When ScMgNS in P4/mmm, tetragonal is calculated with LDA, the formation energy is -1.55 eV per atom. We ran PBEsol+D3(BJ) on ordered Mg₀.₅Hg₀.₅S₀.₅Se₀.₂₅Te₀.₂₅ in Cm, monoclinic and found that its formation energy is -0.70 eV per atom. We ran GAM on Hg₃BeTe₄ in I4̄2m, tetragonal and found that its formation energy is 0.03 eV per atom. We ran HSE06 on GaGe₂P in I4̄2d, tetragonal (remark: doubtful: it includes the strain energy of another functional's geometry) and found that its formation energy is -0.06 eV per atom. When Ag₃Cu₂NaCl₆ in C2, monoclinic is calculated with r2SCAN, the formation energy is -0.81 eV per atom. When HfSn₂SiO₈ in C2/m, monoclinic is calculated with LDA (remark: doubtful: it includes the strain energy of another functional's geometry), the formation energy is -2.65 eV per atom. When InPt₂Sc in P4/mmm, tetragonal is calculated with HSE06, the formation energy is -1.07 eV per atom. When Al₂Cu₃AgNi in Cm, monoclinic is calculated with AM05 (remark: doubtful: it includes the strain energy of another functional's geometry), the formation energy is -0.21 eV per atom. When SnHgAg₂STe₃ in Cm, monoclinic is calculated with r2SCAN, the formation energy is -0.21 eV per atom. When Ti2Pt2PbSi in R3m is calculated with LDA (remark: doubtful: it includes the strain energy of another functional's geometry), the formation energy is -0.73 eV per atom. We ran PBEsol on In₃Hg₂Li₃Te₈ in P4̄, tetragonal and found that its formation energy is -0.47 eV per atom. We ran PET-OMAD-S+D3(BJ) (machine-learned potential) on BiSb₃Se₆ in Pm, monoclinic and found that its formation energy is -0.29 eV per atom.